Within LAK + Boltzmann transport with a constant relaxation time, NaZn<sub>4</sub>Sb<sub>3</sub> in P6<sub>3</sub>/mmc (r2SCAN-relaxed structure) (remark: the same calculation in r2SCAN missed its lab check on Hall coefficients for a constant mean free path; its Fermi surface is small, so slight doping could change this greatly; it has a gap, or nearly one, in some functional, so may be no metal; the mean Hall coefficient's sign depends on the scattering that is assumed; may not be converged; so anisotropic that a polycrystal's value can lie far from the mean) is found to have a low-field ordinary Hall constant at 295 K for a field applied along the a direction (positive if hole-like) of 65.1 ×10⁻¹⁰ m³/C, a low-field ordinary R<sub>H</sub> (295 K, H ∥ c) of -927 ×10⁻¹⁰ m³/C and an orientation-averaged normal Hall coefficient at 295 K (low field, negative for n-type conduction) of -266 ×10⁻¹⁰ m³/C.
Within PBE0-D3(BJ), the gas-phase reaction Ti(OMe)3(OEt) → Ti(OMe)3 + OEt is found to have a Ti-O bond length to the leaving ligand in the reactant of 1.785 Å, a total Wiberg-Mayer bond order to the dissociating ligand of 0.99, a relaxed bond force constant k<sub>relaxed</sub> for the bond that dissociates of 370 N/m, a q<sub>Bader</sub>(leaving ligand) in the reactant of -0.57 e and an unrelaxed electronic dissociation energy of 460 kJ/mol.
an isolated pair of neutral P and Re atoms (lowest electronic state found, head-on collision, by centre-of-mass energy) was studied in scalar-relativistic ωB97M-V (remark: not checked against measurements), where its turning-point distance for a collision energy of 1000 eV equals 0.574 Å and its turning-point distance for a collision energy of 3000 eV equals 0.4043 Å.
A N substitutional (N<sub>Ge</sub>) in Ge (q = -1, no scattering by free electrons or holes) was studied in r2SCAN + T-matrix and Boltzmann transport (remark: this method missed its lab check on dopants that give free carriers; sensitive to a small gap between the defect's levels), where its number density of defects degrading the 300 K lattice thermal conductivity by 10% equals 2.2e+19 cm^-3 and its number density of defects degrading the 300 K lattice thermal conductivity by 50% equals 2.8e+20 cm^-3.
MoO2Cl2 adsorbed on amorphous HfO<sub>2</sub> film surface with an areal OH density of 6.7/nm² (slab cell with a surface area of 1.19 nm²) was studied in transition-state theory on rev-vdW-DF2//r2SCAN+rVV10 (remark: not checked against measurements; one patch of a glass that a learned potential made), where its Arrhenius activation energy for molecular desorption (250 °C) equals 1.40 eV, its log10(k<sub>des</sub>/s⁻¹) for molecular desorption at 150 °C equals 1.6, its log10(k<sub>des</sub>/s⁻¹) for molecular desorption at 250 °C equals 4.8, its log10(k<sub>des</sub>/s⁻¹) for molecular desorption at 350 °C equals 7.0 and its log10(k<sub>des</sub>/s⁻¹) for molecular desorption at 450 °C equals 8.5.
Within LAK on r2SCAN geometries, a Ga atom (bonded to 4 O at 1.85 to 1.92 Å) in low-density amorphous structure of InGaZnO<sub>4</sub> at 5.53 grams per cubic centimetre (quenched, defect-free, sample ID 2) (remark: such values missed their lab check; a learned potential made the glass) is found to have a ⁷¹Ga C_Q of -14.2 MHz.
Within BEEF-vdW on rev-vdW-DF2 geometries, an ordered monolayer of the sulfonic acid C8H18O3S (R-SO3H → RSO3* + ½ H2, R = octyl) on bare (0001)-oriented cobalt surface (grafting density 3.81 molecules/nm², 1 per simulation cell) (remark: this kind of calculation missed its lab check; such changes were mostly too negative) is found to have a ΔWF upon coating of -0.37 eV.
Within r2SCAN+rVV10, the reaction MoO2Cl2 → MoO2Cl* + Cl* at a full inhibitor layer of trimethoxy(propyl)silane (bound by Si(nPr)(OMe)3 → SiC6H15O3* + ½ H2; 1.8 per nm²), less one molecule per cell, on Pt (111), bare (slab cell with a surface area of 1.67 nm²) (remark: an unconfirmed saddle) is found to have a net Bader charge of the reacting Mo atom at the TS of 2.21 e and a net Bader charge of the reacting Cl atom at the TS of -0.43 e.
A top Ga atom (originally bonded to 5 F) carrying 2 acac (the surface has 2 F fewer) on fivefold-coordinated site on GaF<sub>3</sub>(01-12) (A = 2.01 nm² per surface cell) was studied in r2SCAN+rVV10 (remark: a state may be metastable), where its atoms-in-molecules (AIM) Bader charge of Ga equals 2.21 e, its summed ligand Bader charge equals -1.18 e, its Δz(Ga), outward positive equals 0.35 Å, its shortest Ga–surface bond length equals 1.87 Å and its number of surface bonds retained by the Ga atom equals 4.
The Ti-C pair (Ti on Mo's site and interstitial C) in Mo in Im-3m (108-site supercell, 1.93 Å apart, sharing 4 host neighbours, C beside 5 Mo) was studied in r2SCAN, where its shortest C-Mo interatomic distance equals 1.95 Å.
V_O defect in the interface region of SiO<sub>2</sub> on Si(001) (0.0 Å into the Si from interface 1, total charge 0, reaction: Si-Si + H2 → Si-H + H-Si) was studied in RPBE + transition-state theory with a kT/h prefactor (remark: one path at one site in one model; the products have a lower arrangement; not checked against measurements), where its base-10 logarithm of the reverse rate constant (s⁻¹) including zero-point energy at 125 °C equals -3.6 and its base-10 logarithm of the reverse rate constant (s⁻¹) including zero-point energy at 400 °C equals 3.4.
Within dielectric-dependent range-separated hybrid r2SCAN, free-standing single layer of 1T-PtS<sub>2</sub> with one adsorbed fluorine atom is found to have a stable charge state at midgap Fermi level of 0.00 e, a highest stable charge state of 1 e and a lower limit of the stable charge-state range of -1 e.
Within transition-state theory on optB88-vdW//r2SCAN+rVV10, the reaction RuCpEt(CO)2 → C9H9O2Ru* + H* (by C-H scission; RuCpEt(CO)2 = dicarbonyl(cyclopentadienyl)(ethyl)ruthenium) on Cu (111), bare (cell footprint 0.88 nm², gas pressure set to 10 Pa) (remark: r2SCAN+rVV10 missed its lab check on sticking probabilities; a lower path may exist; assumes that the H is carried off; with estimated vibrations) is found to have a log10 of the site-normalised net rate (s⁻¹) at 150 °C, parallel reactions not considered of -11.5, a log10 of the site-normalised net rate (s⁻¹) at 250 °C, parallel reactions not considered of -9.7, a log10 of the site-normalised net rate (s⁻¹) at 350 °C, parallel reactions not considered of -8.4 and a log10 of the site-normalised net rate (s⁻¹) at 450 °C, parallel reactions not considered of -7.4.
the reaction HF + GeHF(SiH<sub>3</sub>)<sub>2</sub> → GeHF<sub>2</sub>(SiH<sub>3</sub>) + SiH<sub>4</sub> in aqueous solution (un-ionized molecules at 1 M in pure water, without explicit solvation) was studied in LC-ωPBE-D3(BJ)/SMD//B3LYP-D4 (remark: checked against only a few measurements; the continuum hydrates HF too weakly), where its free energy of reaction ΔG<sub>r</sub> (T = 25 °C) equals -48.9 kJ/mol.
The reaction O-H* + MoO2Cl2 → O-MoO2Cl* + HCl at a full inhibitor layer of 1,2-ethanedithiol (bound by ethanedithiol + OH* → C2H5S2* + H2O; 2.7 per nm²), less one molecule per cell, on amorphous Al<sub>2</sub>O<sub>3</sub> film surface with an areal OH density of 7.2/nm² (slab cell with a surface area of 1.11 nm²) was studied in ωB97M-V//r2SCAN+rVV10 (remark: not checked against measurements; one patch of a glass that a learned potential made; the slab has a lower form), where its apparent activation energy relative to the separated reactants equals -0.23 eV, its transition-state energy relative to the adsorbed state equals 1.18 eV, its reaction energy with the products still adsorbed, referenced to the separated reactants equals -0.89 eV and its overall reaction energy, separated reactants to separated products equals -0.42 eV.
Within ωB97M-V//r2SCAN+rVV10 with a CCSD(T) cluster correction, the reaction SiCl2(g) + H* → SiHCl2* (insertion in a surface bond) at a surface Si atom on H-covered (11-20) surface of 4H-SiC (lateral cell area of 1.07 nm²) (remark: not checked against measurements) is found to have a reactant adsorption energy (negative if bound) of -0.48 eV and an energy of reaction, from isolated reactants to product of -1.56 eV.
Within CCSD(T)//ωB97X-D3(BJ), gaseous TiS (name: titanium monosulfide) (remark: not checked against measurements; spin-contaminated) is found to have a first vertical ionization energy of 7.00 eV and an EA_v of 1.46 eV.
The vacancy–vacancy complex (V<sub>N</sub>–V<sub>Ga</sub>) in GaN (charge +3, spin 3/2, about Cs symmetry, nucleus: Ga with 4 N at 1.93 to 1.95 Å, 1.94 Å from the atom with the most spin, mean of 2 alike) was studied in r2SCAN on HSE06 geometries (remark: a state with opposed spins is lower; the ground state is unsure), where its C<sub>Q</sub>(⁶⁹Ga) equals 12.2 MHz and its atomic spin population (Voronoi partitioning) equals -0.006 electrons.
Within PBE0-D3(BJ)//ωB97X-D3(BJ), electron-impact ion-pair formation from gas-phase SnH<sub>2</sub>F<sub>2</sub> giving SnHF<sub>2</sub>⁺ and H⁻ (remark: not checked against measurements) is found to have a minimum energy thermochemically required for the reaction at 0 K of 11.33 eV.
Sn diffusion via vacancies in RuAl in Pm-3m (substituting for Ru, as a complex with a vacant Ru site) was studied in RPBE on r2SCAN geometries (remark: not checked against measurements; may not be converged with the cell's size), where its binding energy of the solute–vacancy pair (positive values mean binding) equals 0.22 eV.
a pseudomorphic V film on Cu(110) was studied in rev-vdW-DF2 (remark: the same calculation in r2SCAN+rVV10 missed its lab check on wetting; the program warned about an electronic state), where its binding energy per atom of the first monolayer relative to free atoms (positive = bound) equals 4.41 eV.
amorphous indium zinc oxide (In:Zn = 1:2 in atomic ratio) with interstitial hydrogen (realization no. 7 of the 156-atom cell, electron chemical potential at the CBM, atomic reference ½H<sub>2</sub>) was studied in HSE06 (relaxed in HSE06) (remark: a learned potential made the glass; not checked against measurements), where its minimum E<sub>form</sub> over sites (q = -1, non-hydride structures omitted at q = -1) equals 0.79 eV.
Within CCSD(T)//PBE0-D3(BJ), the gas-phase reaction RuBr3 + NH3 → RuBr2(NH2) + HBr (remark: not checked against measurements; the program warned about an electronic state; the products need a change of spin; the barrier from the reactants' complex may be much higher) is found to have a Δ‡H (one step, 298 K, from separated reactants) of 36.7 kJ/mol.
Within PBE0-D3(BJ)//ωB97X-D3(BJ), the gas-phase dissociative electron attachment e⁻ + Mn(O2CH)2 → Mn(O2CH)⁻ + O2CH (remark: not checked against measurements) is found to have a minimum energy thermochemically required for the reaction at 0 K of 3.94 eV.
Si-doped o-HfO<sub>2</sub> (Pca2₁) at 12.5% of the cation sites, with the dopants layered in successive adjacent cation planes perpendicular to a (stress-free Hf<sub>28</sub>Si<sub>4</sub>O<sub>64</sub> cell, monodomain, 1 = long axis, 3 = polarization direction with fluorite as the nonpolar reference) was studied in r2SCAN (remark: not checked against measurements), where its piezoelectric modulus d<sub>33</sub> equals -1.3 pm/V, its piezoelectric modulus d<sub>31</sub> equals -4.2 pm/V, its piezoelectric modulus d<sub>32</sub> equals -1.2 pm/V, its piezoelectric modulus d<sub>15</sub> equals -4.0 pm/V, its piezoelectric modulus d<sub>24</sub> equals 8.3 pm/V and its substrate-clamped piezoelectric response d33,f along c equals -2.88 pm/V.
Within r2SCAN+rVV10, a Si atom (in SiH; bonded to H, and to 3 Ru of the surface) of reacted SiH4 (split into SiH (on Ru) and 3 × H (on Ru)) on bare Ru(0001) (coverage 0.99 per nm²) (remark: other products may be lower) is found to have a Si–H bond length of 1.49 Å, an adsorbate–surface Si–Ru bond length of 2.35 Å and a perpendicular height above the outermost heavy atom of the adsorbate-free substrate of 1.8 Å.
interstitial H in amorphous In-Ga-Zn oxide (In:Ga:Zn = 2:2:1) was studied in HSE06 (relaxed in HSE06) (remark: a learned potential made the glass; not checked against measurements; leaves out levels buried in the valence band; some of its traps are shallow in r2SCAN, and may ionise in a larger cell), where its standard deviation over sites of the filled Kohn-Sham defect level (charge -1, as a hydroxyl beside two trapped electrons) equals 0.28 eV.
the reaction HCHO(g) → 1/2 CO2(g) + 1/2 CH4(g) was studied in RPBE//rev-vdW-DF2 (remark: not checked against measurements), where its electronic energy of reaction equals -1.36 eV, its Δ<sub>r</sub>G at 200 °C, p<sub>i</sub> = 1 bar for every gas equals -1.22 eV, its Δ<sub>r</sub>G at 300 °C, p<sub>i</sub> = 1 bar for every gas equals -1.21 eV and its Δ<sub>r</sub>G at 400 °C, p<sub>i</sub> = 1 bar for every gas equals -1.19 eV.
Within ωB97M-V/C-PCM//B3LYP-D4, Ge–H bond scission by OH⁻(aq) in the GeH(GeH<sub>3</sub>)(OH)-H cluster model of germanium (associative attack at 1 molar etchant, with 3 more water molecules included explicitly) (remark: this method missed its lab check; the change with temperature is unreliable; ωB97M-V's barriers for Ge and SiGe are far above those from measured etch rates) is found to have a base-10 logarithm of the per-bond Eyring rate in s⁻¹ at 80 °C and an etchant concentration of 1 mol L⁻¹ of -3.6.
an isolated system of one neutral aluminum atom and one neutral ruthenium atom (unrestricted formalism, lowest electronic state obtained) was studied in scalar-relativistic r2SCAN, where its spin-squared expectation value ⟨S²⟩ at 1.8 Å equals 0.99 and its spin-squared expectation value ⟨S²⟩ at 2 Å equals 1.23.
the gas-phase dissociative ionization e⁻ + tfac → CH3C(O)CHCCF3 + O⁺ + 2 e⁻ (parent molecule: the neutral radical of the trifluoroacetylacetonato ligand) was studied in B2GP-PLYP-D3(BJ)//ωB97X-D3(BJ) (remark: not checked against measurements), where its minimum energy thermochemically required for the reaction at 0 K equals 18.96 eV.
Within PBEsol on HSE06 geometries, the vacancy–C complex (V<sub>O</sub>–C<sub>Si</sub>) in α-quartz SiO<sub>2</sub> in P3<sub>2</sub>21 (charge -1, spin 1/2, about C1 symmetry, nucleus: Si with 4 O at 1.60 to 1.64 Å, 2.78 Å from the atom with the most spin) is found to have an atomic spin population (Voronoi partitioning) of 0.018 electrons.